Simulation summary

At the r²SCAN level, alpha-Mg2V2O7 shows an energy of a vacancy of O in a face of 3.86 eV.
At the r²SCAN level, CaMnAlO4 [Pnma] (element: O) shows an energy of a vacancy of O in a face of 4.69 eV.
According to r²SCAN+U, Co3Mn2O8 [Imm2] (element: O) has an energy of a vacancy of O in a face of 2.36 eV.
At the r²SCAN+U level, MoTeO6 [P2/c] shows an energy of a vacancy of O in a face of 2.15 eV.
According to r²SCAN+U, Ca2FeScO6 [P21/c] (element: O, face: (1 0 1)) has an energy of a vacancy of O in a face of -0.85 eV.
At the r²SCAN+U level, BiFeO4 [Cmmm] shows an energy of a vacancy of O in a face of 0.91 eV.
At the r²SCAN+U level, GdNiO2 [C2/m] shows an energy of a vacancy of O in a face of 5.36 eV.
At the r²SCAN+U level, LiSr6La2V3O16 [Cm] shows an energy of a vacancy of O in a face of 3.32 eV.
At the r²SCAN+U level, Sm2MnRhO6 [P21/c] (element: O) shows an energy of a vacancy of O in a face of 3.44 eV.
At the r²SCAN+U level, AgFeO3 [Pnma] (element: O) shows an energy of a vacancy of O in a face of -0.14 eV.
According to r²SCAN, Ba3Ag2Sc2O5Te2 [I4/mmm] (element: O) has an energy of a vacancy of O in a face of 6.34 eV.
According to r²SCAN+U, 2H-BaNiO3 (element: O) has an energy of a vacancy of O in a face of 1.40 eV.
According to r²SCAN, K8Sr8BiV7O32 [P1] has an energy of a vacancy of O in a face of 0.43 eV.